Simulation summary

DFT (r2SCAN) predicts that barium tin lead sulfide (Ba<sub>2</sub>SnPbS<sub>4</sub>) [P2<sub>1</sub>, #4] has an average electron effective mass of 0.38 mₑ. optB88-vdW predicts that Ca2ZnN2 [I4/mmm] has an average electron effective mass of 1.22 mₑ. DFT (r2SCAN) gives cubic AlP an average electron effective mass of 0.32 mₑ. PBE+D3(BJ) predicts that ordered Cs<sub>0.5</sub>K<sub>0.5</sub>PbBr<sub>3</sub> [Amm2, #38] has an average electron effective mass of 0.27 mₑ. DFT (r2SCAN) predicts that tetradymite-type Bi<sub>2</sub>Te<sub>2</sub>Se has an average electron effective mass of 0.11 mₑ. DFT (LDA) predicts that PbTiCl6 [R3] (remark: doubtful) has an average electron effective mass of 7.13 mₑ. DFT (r2SCAN) gives ordered Mg<sub>0.5</sub>Cd<sub>0.25</sub>Zn<sub>0.25</sub>O [Cm, #8] an average electron effective mass of 0.26 mₑ. DFT-PBEsol predicts that ordered PbS<sub>0.25</sub>Se<sub>0.5</sub>Te<sub>0.25</sub> [C2/m, #12] (remark: doubtful) has an average electron effective mass of 0.11 mₑ. DFT (LDA) predicts that ordered Sn<sub>0.25</sub>Ge<sub>0.75</sub>S<sub>0.5</sub>Se<sub>0.5</sub> [Pm, #6] has an average electron effective mass of 0.31 mₑ. DFT (LDA) gives a nanosheet of WSeTe [P-3m1, #164] (N = 3 layers) an average electron effective mass of 0.31 mₑ. DFT-PBEsol predicts that calcium tin tantalum oxide (CaSnTa<sub>2</sub>O<sub>7</sub>) [Imma, #74] has an average electron effective mass of 0.79 mₑ. DFT (r2SCAN) predicts that Cs<sub>2</sub>LiGaH<sub>4</sub>F<sub>2</sub> [C2/m, #12] has an average electron effective mass of 0.61 mₑ.